Task: estimate the transition-state theory on RPBE//r2SCAN+rVV10 result for the reaction O-SiCl3* + H2O → O-SiCl2(OH)* + HCl (co-reactant's ligand exchange; following O-H* + SiCl4 → O-SiCl3* + HCl; the grafted Si is bonded to one O of the surface) on amorphous SiO2 with 4.1 OH groups per square nanometer (1.45 nm² supercell) (remark: r2SCAN+rVV10 missed its lab check on barriers; a higher saddle may lie on the way; one patch of a glass that a learned potential made).
Answer: base-10 logarithm of the rate constant (s⁻¹) at 300 °C, with the adsorbed state as the initial state 0.6 and base-10 logarithm of the rate constant (s⁻¹) at 400 °C, with the adsorbed state as the initial state 2.0

Q: What does transition-state theory on rev-vdW-DF2//r2SCAN+rVV10 give for the reaction AsH2C(CH3)3(g) → AsHC(CH3)3* + H* (dissociative adsorption) at neighbouring atoms of two dimers in one row (bare Ge and bare Ge) on 2×1 reconstruction of the clean Si(001) surface (2.36 nm² supercell) (remark: r2SCAN+rVV10 missed its lab check on barriers; the path was followed in a higher electronic state)?
A: The base-10 logarithm of the rate constant (s⁻¹) at 400 °C, with the adsorbed state as the initial state is 8.7, the base-10 logarithm of the rate constant (s⁻¹) at 600 °C, with the adsorbed state as the initial state is 9.7, the base-10 logarithm of the rate constant (s⁻¹) at 800 °C, with the adsorbed state as the initial state is 10.3 and the base-10 logarithm of the rate constant (s⁻¹) at 1000 °C, with the adsorbed state as the initial state is 10.7.

Q: What does transition-state theory on rev-vdW-DF2//r2SCAN+rVV10 give for the etch step (*Si)2SiCl2 → the surface without it + SiCl2(g) (SiCl2 leaving; once the site has reacted with 1 HCl) on Si(100)-(2×1):H with one H on each dimer atom (1.18 nm² supercell) (remark: r2SCAN+rVV10 missed its lab check on barriers; a spin crossing wasn't calculated; its electronic state is in doubt; the products lie above the transition state; the saddle may be that of another motion)?
A: The log10 of the first-order rate constant k (s⁻¹) for crossing the barrier at 25 °C is -28.9, the log10 of the first-order rate constant k (s⁻¹) for crossing the barrier at 250 °C is -10.2 and the log10 of the first-order rate constant k (s⁻¹) for crossing the barrier at 600 °C is -0.2.